a-SiO₂ (normal density, bond-switching model), one NH3 molecule, guest at the transition state, in the ring of 8 Si and 8 O forming one cell's bottleneck, centered 1.9 Å from the nearest atom of the guest-free glass, with a closest N–Si contact of 2.04 Å by r2SCAN+rVV10 (remark: the glass is a bond-switching model) -> harmonic wavenumber of the guest with the glass held still (highest mode) 3520 cm-1, harmonic wavenumber of the guest with the glass held still (2nd highest mode) 3490 cm-1, harmonic wavenumber of the guest with the glass held still (3rd highest mode) 3400 cm-1, harmonic wavenumber of the guest with the glass held still (4th highest mode) 1640 cm-1, harmonic wavenumber of the guest with the glass held still (5th highest mode) 1630 cm-1, harmonic wavenumber of the guest with the glass held still (6th highest mode) 1300 cm-1
non-crystalline Si₄O₅N₂, one CO2 molecule, transition state for passage through the bottleneck of one cell (ring of 6 Si, 3 N and 3 O), centred 1.77 Å from the nearest atom of the undeformed glass, tightest contact C to O at 2.40 Å by r2SCAN+rVV10 (remark: a learned potential made the glass; for the intact gas, which may also react with the glass) -> harmonic wavenumber of the guest with the glass held still (highest mode) 2400 cm-1, harmonic wavenumber of the guest with the glass held still (2nd highest mode) 1340 cm-1, harmonic wavenumber of the guest with the glass held still (3rd highest mode) 600 cm-1, harmonic wavenumber of the guest with the glass held still (4th highest mode) 570 cm-1, harmonic wavenumber of the guest with the glass held still (5th highest mode) 300 cm-1, harmonic wavenumber of the guest with the glass held still (6th highest mode) 270 cm-1
organosilicate glass (SiCOH) with CH3/Si = 1/3 (Si₃₀C₁₀O₅₅H₃₀ model), one H2 molecule, at the transition state in the bottleneck of one cell, centered 2.11 Å from the nearest atom of the unperturbed glass, shortest contact H···H 2.25 Å by r2SCAN+rVV10 (remark: the glass is a bond-switching model; the top is approximate, as no saddle converged) -> harmonic wavenumber of the guest with the glass held still (highest mode) 4440 cm-1, harmonic wavenumber of the guest with the glass held still (2nd highest mode) 560 cm-1, harmonic wavenumber of the guest with the glass held still (3rd highest mode) 340 cm-1, harmonic wavenumber of the guest with the glass held still (4th highest mode) 280 cm-1, harmonic wavenumber of the guest with the glass held still (5th highest mode) 140 cm-1
low-k organosilicate glass (SiCOH) with a 1:1 CH3:Si ratio (Si₂₂C₂₂O₃₃H₆₆ supercell), one CO2 molecule, most stable site in a single supercell, center 2.37 Å from the nearest unperturbed host atom, shortest guest–host distance d(O–H) = 2.54 Å, static by r2SCAN+rVV10 (remark: the glass is a bond-switching model) -> harmonic wavenumber of the guest with the glass held still (highest mode) 2410 cm-1, harmonic wavenumber of the guest with the glass held still (2nd highest mode) 1360 cm-1, harmonic wavenumber of the guest with the glass held still (3rd highest mode) 640 cm-1, harmonic wavenumber of the guest with the glass held still (4th highest mode) 630 cm-1, harmonic wavenumber of the guest with the glass held still (5th highest mode) 110 cm-1, harmonic wavenumber of the guest with the glass held still (6th highest mode) 90 cm-1